amorphous Si3N4 surface with 4.3 NH2 and 4.3 NH groups per nm², surface N atom (bonded to 2 H and Si, and to Hf of the adsorbate; 0.1 Å above the adsorbate-free surface's top heavy atom) beside intact adsorbed HfBr4, θ = 0.86 nm⁻² by HSE06 ΔSCF on r²SCAN+rVV10 geometries (remark: its lab check passed, but had no case like this; one small patch, and a learned potential made the glass; the surface is metastable, as it has a lower form; at best metastable, as a reacted form is lower) => BE(N 1s) relative to E_vac of the surface prior to adsorption (single-line experimental calibration) 403.41 eV, N 1s BE shift from the substrate signal 2.33 eV